First-principles data

Within r²SCAN, vanadium substituting for Si adjacent to antisite C on the Si sublattice in 4H-silicon carbide (most stable configuration of each charge state) (remark: not checked against measurements) is found to have a transition level ε(0/−1) measured from the VBM of 1.81 eV, a rate of change with pressure of ET − EV for the (0/-1) level of 14 meV/GPa and a d(EC − ET)/dp, 0/-1 level of -12 meV/GPa.